Simulation summary

When Ba substituting for Sr in Sr2CaAl9 [R-3m] (1 in 8) is calculated with r²SCAN+SOC, the substitution energy is 0.27 eV.
When B substituting for C (5-fold site) in Ti2Al2Hf2C5 [R-3m] (1 in 15) is calculated with r2SCAN, the substitution energy is 1.82 eV.